DFT results

When SiH₄* → SiH₃* + H* on acac-precovered Ru(0001) (1.9 acac/nm²) (1.59 nm² cell, acac: acetylacetonate) is calculated with harmonic transition-state theory on RPBE//rev-vdW-DF2 (remark: a bond is so stretched that an adsorbate may be little more than its pieces; may be too fast, as any rise to the separated fragments isn't counted), the log10 kb (s⁻¹ per site, unit coverages) at 300 °C is 10.0.
We ran harmonic transition-state theory on optB88-vdW//rev-vdW-DF2 on the reaction Al(acac)(CH3)* → Al(acac)* + CH3* on Al/Co-terminated CoAl(110) (acac: acetylacetonate) (remark: the same calculation in rev-vdW-DF2 missed its lab check on barriers) and found that its log10 kb (s⁻¹ per site, unit coverages) at 300 °C is 9.4.